Computed values

Within ωB97X-D3(BJ), the product complex of the gas-phase oxygen transfer Ru(cymene) + N2O → RuO(cymene) + N2 (triplet; cymene: p-cymene) is found to have an additional inter-reactant Ru–N bond distance of 2.06 angstrom, a Mayer bond order of the additional Ru–N bond between the two reactants of 0.43, a total Hirshfeld charge of the reactant 1 fragment of 0.37 e and a total spin population on the atoms of the first reactant of 1.13.